First-principles data

| compound | space group | case | theory | remark | apparent carrier conc. n$_{Hall}$ at 295 K (from magnitude of avg. R$_{H}$) [×10²² cm⁻³] | 295 K Hall mobility per nm of MFP [cm² V⁻¹ s⁻¹] |
|---|---|---|---|---|---|---|
| δ-YH2 | Fm-3m | r2SCAN structure | r2SCAN + Boltzmann transport with a constant mean free path | this method missed its lab check | 48.6 | 0.0852 |
| GaSe$_{8}$Ta$_{4}$ | F$\bar{4}$3m | r2SCAN structure | PBEsol + Boltzmann transport with a constant mean free path | the same calculation in r2SCAN missed its lab check | 0.556 | 2.31 |